Calculated properties

Compound & Case & Functional & Remark & Length of the jump through the saddle point [Å] & Largest net atomic displacement in the glass network on barrier crossing [Å] & Saddle-point energy of that single hop relative to its higher-energy endpoint (lower-precision settings) [eV] & Diffusion barrier of that individual hop from its more stable site, with coarser settings [eV] \\
\hline
amorphous organosilica (SiCOH) with a quarter of its siloxane linkages replaced by Si-CH$_{2}$-Si (represented by Si$_{32}$C$_{16}$O$_{48}$H$_{32}$) & one HCl molecule, at one cell's bottleneck, in a ring of 9 Si, 3 C and 6 O atoms, centred 2.11 Å from the nearest atom of the undisturbed glass, closest contact H to O 1.87 Å & r2SCAN+rVV10 & the glass is a bond-switching model; the top is approximate, as no saddle converged & 6.0 & 1.6 & 0.60 & 0.89 \\
non-crystalline SiO$_{2}$ & one NH3 molecule, at one cell's bottleneck, in a ring of 9 Si and 9 O atoms, centred 2.17 Å from the nearest atom of the undisturbed glass, closest contact H to O 2.05 Å & r2SCAN+rVV10 & a learned potential made the glass & 4.5 & 0.3 & 0.26 & 0.66 \\